Simulation summary

Compound; Symmetry; Functional; Remark; Result
SrAu2; P6/mmm; PET-OMat-S (machine-learned potential); -; "C44 15.86 GPa; VRH Poisson's ratio 0.359; polycrystalline longitudinal sound velocity 2.534 km/s; isotropic aggregate VS 1.190 km/s; θD from elastic constants 133.8 K"
BaSrIrZn6; P3m1; PET-OMat-S (machine-learned potential); doubtful: it relaxed to a cell whose proportions differ from the given one's by over 8%; "C44 5.84 GPa; VRH Poisson's ratio 0.389; polycrystalline longitudinal sound velocity 2.640 km/s; isotropic aggregate VS 1.127 km/s; θD from elastic constants 135.9 K"
Cd3PbS3Se; P4/mmm; PET-OMat-S (machine-learned potential); -; "C44 24.16 GPa; VRH Poisson's ratio 0.286; polycrystalline longitudinal sound velocity 3.910 km/s; isotropic aggregate VS 2.140 km/s; θD from elastic constants 249.1 K"
HgBe6Te7; I-4m2; MACE-MPA-0 (machine-learned potential); -; "C44 39.71 GPa; VRH Poisson's ratio 0.280; polycrystalline longitudinal sound velocity 4.297 km/s; isotropic aggregate VS 2.375 km/s; θD from elastic constants 270.4 K"
Cs3Cu2I; P4/mmm; MACE-MPA-0+D3(BJ) (machine-learned potential); -; "C44 3.39 GPa; VRH Poisson's ratio 0.268; polycrystalline longitudinal sound velocity 2.108 km/s; isotropic aggregate VS 1.187 km/s; θD from elastic constants 113.2 K"
In4Ga2P3As3; P3m1; PET-OMAD-S (machine-learned potential); -; "C44 25.61 GPa; VRH Poisson's ratio 0.293; Vickers hardness (empirical model) 4.460 GPa; polycrystalline longitudinal sound velocity 4.458 km/s; isotropic aggregate VS 2.413 km/s; θD from elastic constants 274.2 K"
DyAgSe2; R-3m; MACE-MPA-0 (machine-learned potential); -; "C44 4.44 GPa; VRH Poisson's ratio 0.386"
Cu2Zn3Ga3; R32; PET-OMAD-S (machine-learned potential); -; "C44 38.24 GPa; VRH Poisson's ratio 0.332; polycrystalline longitudinal sound velocity 4.189 km/s; isotropic aggregate VS 2.103 km/s; θD from elastic constants 289.7 K"